{"compound": "vanadium monoxide", "space_group": "R3m", "method": "r²SCAN+U", "largest atomic magnetic moment [Bohr magnetons]": 2.18, "μ0M [T]": 0.00, "energy of the lowest non-ferromagnetic order relative to the ferromagnetic state [meV per magnetic atom]": -307}
{"compound": "Fe₂OBr₄", "space_group": "C2/m", "method": "r²SCAN+U+rVV10", "largest atomic magnetic moment [Bohr magnetons]": 3.47, "μ0M [T]": 0.00, "energy of the lowest non-ferromagnetic order relative to the ferromagnetic state [meV per magnetic atom]": -230}
{"compound": "Cs₂Tl₃I₅Br₂", "space_group": "Amm2", "method": "r²SCAN+rVV10", "formation energy from the elements [eV atom⁻¹]": -1.03}
{"compound": "fluorite-type lanthanum dihydride", "space_group": "Fm3̄m", "method": "r2SCAN", "formation energy from the elements [eV atom⁻¹]": -0.74, "observed": "formation enthalpy -49.7 kcal/mol (dissociation pressure)"}